Computed values

Calculations on Ba1 Mn1 O4 Rb1 [Pnma] with r2SCAN+U yield a minimum Mn–O interatomic distance of 1.69 Å, a minimum Ba–O interatomic distance of 2.72 Å and a minimum Rb–O interatomic distance of 2.87 Å.

Calculations on Ga8 Mg1 Ni4 [I4/mmm] with r2SCAN meta-GGA yield a minimum Ni–Ga interatomic distance of 2.47 Å and a minimum Mg–Ga interatomic distance of 2.82 Å.

Calculations on Pm1 Rb2 Te4 U1 [P2/m] with r2SCAN+rVV10 yield a minimum Pm–Te interatomic distance of 3.17 Å, a minimum U–Te interatomic distance of 3.19 Å and a minimum Rb–Te interatomic distance of 3.62 Å.

Calculations on RbMn3FeO8 [Cm] with r2SCAN+U yield a minimum Mn–O interatomic distance of 1.81 Å, a minimum Fe–O interatomic distance of 1.96 Å and a minimum Rb–O interatomic distance of 2.90 Å.

Calculations on Al1 Fe8 Nb3 [P3m1] with r2SCAN meta-GGA yield a dNN(Fe–Fe) of 2.38 Å, a minimum Nb–Fe interatomic distance of 2.78 Å and a minimum Fe–Al interatomic distance of 2.80 Å.

With r2SCAN meta-GGA, we obtain for K2YbP4O12 [I-4] a minimum P–O interatomic distance of 1.48 Å, a minimum Yb–O interatomic distance of 2.39 Å and a minimum K–O interatomic distance of 2.74 Å.

With r2SCAN meta-GGA, we obtain for O3 P1 Rb3 S1 [R3c] a minimum P–O interatomic distance of 1.54 Å, a minimum P–S interatomic distance of 2.12 Å and a minimum Rb–O interatomic distance of 2.85 Å.

Calculations on Cd2 Na2 S1 Se2 [C2/m] with r2SCAN+rVV10 yield a minimum Cd–S interatomic distance of 2.49 Å, a minimum Cd–Se interatomic distance of 2.69 Å and a minimum Na–S interatomic distance of 2.83 Å.

Calculations on K4Ac3PuS8 [R-3m] with r2SCAN+rVV10 yield a minimum Pu–S interatomic distance of 2.87 Å, a minimum Ac–S interatomic distance of 2.98 Å and a minimum K–S interatomic distance of 3.23 Å.

Calculations on Fe1 Ni1 Sb4 [P2/m] with r2SCAN meta-GGA yield a minimum Fe–Sb interatomic distance of 2.54 Å and a minimum Ni–Sb interatomic distance of 2.57 Å.

Calculations on Hf2 Mo1 V3 [R3̄m] with r2SCAN meta-GGA yield a minimum V–Mo interatomic distance of 2.55 Å and a minimum Hf–V interatomic distance of 2.97 Å.

With r2SCAN meta-GGA, we obtain for Ga4 Ni5 V1 [P4/mmm] a minimum Ni–Ga interatomic distance of 2.47 Å and a minimum V–Ni interatomic distance of 2.55 Å.